Task: estimate the r2SCAN on HSE06 geometries result for Ag_Al in sapphire (alumina) (charge -1, spin 1/2, about C1 symmetry, nucleus: O with 3 Al at 1.79 to 1.91 Å and 1 Ag at 2.08 Å, 2.08 Å from the atom with the most spin) (remark: in a test radical the isotropic part was over 25% off the all-electron value).
Answer: isotropic ¹⁷O hyperfine coupling a -21.3 MHz and axial ¹⁷O hyperfine coupling b (A∥ = a + 2b) -11.9 MHz

Q: What does HSE06 hybrid DFT give for a nearest-neighbor O_i–Hf_Zr pair in m-zirconia (charge -1, spin 1/2, about C1 symmetry, nucleus: O with 3 Zr at 2.05 to 2.16 Å, 2.51 Å from the atom with the most spin) (remark: this charge is never the stable one)?
A: The isotropic ¹⁷O hyperfine coupling a is -8.52 MHz, the axial ¹⁷O hyperfine coupling b (A∥ = a + 2b) is -5.95 MHz, the net spin on the atom (in its Voronoi cell) is 0.033 electrons, the net s spin on the atom (in its PAW sphere) is 0.001 electrons and the net p spin on the atom (in its PAW sphere) is 0.029 electrons.

Task: estimate the DD-PBE0 on HSE06 geometries result for a nearest-neighbor Zn_Ga–F_O pair in monoclinic gallium oxide (charge +1, spin 1/2, on the Ga site with 4 O at a mean 1.84 Å and the O site with 3 Ga at a mean 1.91 Å, about C1 symmetry, nucleus: O with 3 Ga at 1.88 to 2.04 Å, 2.39 Å from the atom with the most spin).
Answer: isotropic ¹⁷O hyperfine coupling a -56.9 MHz, axial ¹⁷O hyperfine coupling b (A∥ = a + 2b) -44.2 MHz, quadrupole coupling eQVzz/h of ¹⁷O 0.75 MHz and net spin on the atom (in its Voronoi cell) 0.262 electrons

Task: estimate the r2SCAN on HSE06 geometries result for a nearest-neighbor Cu_i–Sc_Hf pair in monoclinic hafnium oxide (charge +1, spin 1/2, about C1 symmetry, nucleus: O with 1 Cu at 1.91 Å, 2 Hf at 2.11 to 2.18 Å and 1 Sc at 2.21 Å, 1.91 Å from the atom with the most spin) (remark: in a test radical the isotropic part was over 25% off the all-electron value).
Answer: isotropic ¹⁷O hyperfine coupling a -45.1 MHz and axial ¹⁷O hyperfine coupling b (A∥ = a + 2b) -17.8 MHz

Q: What does PBEsol on HSE06 geometries give for a nearest-neighbor V_Mg–F_O pair in magnesium oxide (charge +2, spin 3/2, about C2v symmetry, nucleus: O with 6 Mg at 2.08 to 2.14 Å, 5.12 Å from the atom with the most spin, mean of 2 alike) (remark: HSE06, which gave the structure, may spread the hole too far)?
A: The isotropic ¹⁷O hyperfine coupling a is -0.38 MHz, the axial ¹⁷O hyperfine coupling b (A∥ = a + 2b) is -1.88 MHz, the quadrupole coupling eQVzz/h of ¹⁷O is -0.64 MHz and the net spin on the atom (in its Voronoi cell) is 0.044 electrons.

Q: What does DD-PBE0 on HSE06 geometries give for a nearest-neighbor Na_i–B_Si pair in quartz (silica) [#154] (charge +1, spin 1/2, about C1 symmetry, nucleus: O with 1 B at 1.36 Å and 1 Si at 1.61 Å, 2.8 Å from the atom with the most spin) (remark: not fully relaxed)?
A: The isotropic ¹⁷O hyperfine coupling a is -2.94 MHz, the axial ¹⁷O hyperfine coupling b (A∥ = a + 2b) is -2.62 MHz, the quadrupole coupling eQVzz/h of ¹⁷O is -6.43 MHz and the net spin on the atom (in its Voronoi cell) is 0.012 electrons.

Q: What does DD-PBE0 on HSE06 geometries give for a nearest-neighbor O_i–H_i pair in cubic yttrium oxide [#206] (charge 0, spin 1/2, about C1 symmetry, nucleus: O with 1 O at 2.23 Å and 4 Y at 2.25 to 2.35 Å, 2.23 Å from the atom with the most spin) (remark: this charge is never the stable one)?
A: The isotropic ¹⁷O hyperfine coupling a is -67.7 MHz, the axial ¹⁷O hyperfine coupling b (A∥ = a + 2b) is -52.6 MHz, the quadrupole coupling eQVzz/h of ¹⁷O is -4.98 MHz and the net spin on the atom (in its Voronoi cell) is 0.323 electrons.

Task: estimate the HSE06 hybrid DFT result for a nearest-neighbor V_O–F_O pair in rutile germanium dioxide (charge 0, spin 1/2, about C2v symmetry, nucleus: O with 3 Ge at 1.88 to 1.89 Å, 4.37 Å from the atom with the most spin, mean of 4 alike).
Answer: isotropic ¹⁷O hyperfine coupling a -7.74 MHz, axial ¹⁷O hyperfine coupling b (A∥ = a + 2b) -0.82 MHz, quadrupole coupling eQVzz/h of ¹⁷O 7.83 MHz, field-gradient asymmetry η 0.06, net spin on the atom (in its Voronoi cell) 0.005 electrons and net s spin on the atom (in its PAW sphere) 0.001 electrons

Q: What does PBEsol on HSE06 geometries give for Cr on Ti's site in tetragonal SrTiO3 [I4/mcm] (charge -1, spin 3/2, about C1 symmetry, nucleus: O with 1 Ti at 1.87 Å, 1 Cr at 1.98 Å and 3 Sr at 2.67 to 2.76 Å, 1.98 Å from the atom with the most spin, mean of 3 alike) (remark: some of the distortion may be the host's own; its structure isn't quite that of the measured centre)?
A: The isotropic ¹⁷O hyperfine coupling a is 2.87 MHz, the axial ¹⁷O hyperfine coupling b (A∥ = a + 2b) is 0.83 MHz, the quadrupole coupling eQVzz/h of ¹⁷O is -1.67 MHz and the net spin on the atom (in its Voronoi cell) is 0.021 electrons.

Task: estimate the PBEsol on HSE06 geometries result for Ni on Zn's site in wurtzite ZnO [P63mc] (charge 0, spin 1, about Cs symmetry, nucleus: O with 4 Zn at 1.97 to 1.98 Å, 4.97 Å from the atom with the most spin, mean of 2 alike).
Answer: isotropic ¹⁷O hyperfine coupling a 4.16 MHz, axial ¹⁷O hyperfine coupling b (A∥ = a + 2b) -0.70 MHz, quadrupole coupling eQVzz/h of ¹⁷O -0.32 MHz and net spin on the atom (in its Voronoi cell) 0.005 electrons

Task: estimate the PBEsol on HSE06 geometries result for a nearest-neighbor Sc_Hf–Ga_Hf pair in HZO [#7] (polar orthorhombic phase, Hf and Zr in alternate (001) planes, charge -1, spin 1/2, about C1 symmetry, nucleus: O with 1 Ga at 2.00 Å, 1 Zr at 2.34 Å and 1 Sc at 2.41 Å, with the most spin) (remark: this charge is never the stable one).
Answer: isotropic ¹⁷O hyperfine coupling a -25.7 MHz, axial ¹⁷O hyperfine coupling b (A∥ = a + 2b) -90.3 MHz, quadrupole coupling eQVzz/h of ¹⁷O -8.62 MHz and net spin on the atom (in its Voronoi cell) 0.610 electrons

Q: What does PBEsol on HSE06 geometries give for a nearest-neighbor Ge_La–Al_La pair in hexagonal lanthanum oxide (charge 0, spin 1/2, about C1 symmetry, nucleus: O with 1 Ge at 1.83 Å, 1 Al at 1.86 Å and 2 La at 2.63 to 2.64 Å, 1.83 Å from the atom with the most spin) (remark: this charge is never the stable one)?
A: The isotropic ¹⁷O hyperfine coupling a is -56.3 MHz, the axial ¹⁷O hyperfine coupling b (A∥ = a + 2b) is -12.2 MHz, the quadrupole coupling eQVzz/h of ¹⁷O is -4.67 MHz and the net spin on the atom (in its Voronoi cell) is 0.078 electrons.

Q: What does DD-PBE0 on HSE06 geometries give for a nearest-neighbor V_O–Mg_Ti pair in rutile titanium dioxide (charge -1, spin 1/2, about C1 symmetry, nucleus: O with 3 Ti at 1.88 to 2.04 Å, 2.04 Å from the atom with the most spin, mean of 2 alike)?
A: The isotropic ¹⁷O hyperfine coupling a is 4.72 MHz, the axial ¹⁷O hyperfine coupling b (A∥ = a + 2b) is -2.18 MHz and the net spin on the atom (in its Voronoi cell) is 0.013 electrons.

Task: estimate the DD-PBE0 on HSE06 geometries result for Tc_In in bixbyite indium oxide [#206] (charge +2, spin 1, on the In site with 6 O at a mean 2.19 Å, about C2 symmetry, nucleus: O with 1 Tc at 1.90 Å and 3 In at 2.33 to 2.37 Å, 1.9 Å from the atom with the most spin, mean of 2 alike).
Answer: isotropic ¹⁷O hyperfine coupling a -1.70 MHz, axial ¹⁷O hyperfine coupling b (A∥ = a + 2b) -5.94 MHz, quadrupole coupling eQVzz/h of ¹⁷O -5.01 MHz and net spin on the atom (in its Voronoi cell) 0.062 electrons

Task: estimate the DD-PBE0 on HSE06 geometries result for Co_Hf in hafnium silicate [#141] (charge +1, spin 3, about C1 symmetry, nucleus: O with 1 Si at 1.67 Å and 1 Hf at 2.15 Å, 2.86 Å from the atom with the most spin) (remark: a lower, rearranged state exists; the ground state is unsure).
Answer: isotropic ¹⁷O hyperfine coupling a -8.34 MHz, axial ¹⁷O hyperfine coupling b (A∥ = a + 2b) -19.7 MHz, quadrupole coupling eQVzz/h of ¹⁷O -12.7 MHz and net spin on the atom (in its Voronoi cell) 0.749 electrons

Task: estimate the DD-PBE0 on HSE06 geometries result for Tc on Ga's site in InGaZnO4 [P2/m] (Ga and Zn ordered in rows, charge 0, spin 2, about Cs symmetry, nucleus: O with 1 Ga at 1.84 Å, 1 Zn at 1.99 Å and 1 Tc at 2.03 Å, 2.03 Å from the atom with the most spin, mean of 2 alike).
Answer: isotropic ¹⁷O hyperfine coupling a -9.23 MHz, axial ¹⁷O hyperfine coupling b (A∥ = a + 2b) 1.12 MHz, quadrupole coupling eQVzz/h of ¹⁷O 4.01 MHz and net spin on the atom (in its Voronoi cell) 0.148 electrons